Simulation summary

We ran HSE on monoclinic Ge4S2SeTe [No. 12] (cell parameters taken from Sn4S2SeTe) and found that its computed band-gap energy is 0.64 eV.